CdGeNP (P3m1) by GGA-PBE -> cell volume per atom 19 Å3/atom
InScO3 (P63/mmc) by GGA-PBEsol -> elastic stiffness constant C33 252.2 GPa, elastic stiffness constant C44 63.68 GPa, Poisson's ratio (Voigt–Reuss–Hill average) 0.336, speed of sound (longitudinal, polycrystalline) 6.756 km s⁻¹, S-wave velocity of the polycrystalline material 3.357 km s⁻¹, Debye temperature (elastic) 479.8 K
TiCoGe (P-62m) by GGA-PBE -> cell volume per atom 14 Å3/atom
Ti₄Si₃C (Fmmm) by SCAN -> electronic DOS in a window of about ±0.2 eV centered on the Fermi energy 0.445 states/eV per atom
GaAlNAs (R3m), in the GaAlNSb lattice by r²SCAN+rVV10 -> electronic DOS in a window of about ±0.2 eV centered on the Fermi energy 0.240 states/eV per atom
CdHgSe₂ (R3m) by GGA-PBEsol -> Voigt–Reuss–Hill shear modulus 14.34 GPa, polycrystalline Young's modulus (Hill) 39.39 GPa, energy difference ΔE with respect to the P3m1 phase -3.58 meV per atom, Poisson's ratio (Voigt–Reuss–Hill average) 0.373, speed of sound (longitudinal, polycrystalline) 3.223 km s⁻¹, S-wave velocity of the polycrystalline material 1.449 km s⁻¹
Cd₂GeSiO₆ (R3), uniaxial [0001] strain of +2.4% by HSE -> calculated energy band gap 3.6 eV
Fe₂PtCo (Pmmm) by GGA-PBE -> net magnetization 1.9 Bohr magnetons per atom
HfZrTi2S8 (Cmm2), +2% biaxial strain in the (001) plane by r²SCAN -> calculated minimum direct band gap 0.524 eV
RuCoPtSi₆ (Imm2) by GGA-PBE -> E_f -0.4 eV/atom
MnI2, sheet by LDA+U (remark: without LO-TO splitting) -> highest-frequency Γ mode without LO–TO splitting 206 cm-1
Sr₂Ge₂As₃Cl₃ (Cm) by MACE-MPA-0 (machine-learned potential) (remark: doubtful: it relaxed to a cell whose proportions differ from the given one's by over 8%; without LO-TO splitting) -> highest-frequency Γ mode without LO–TO splitting 232 cm-1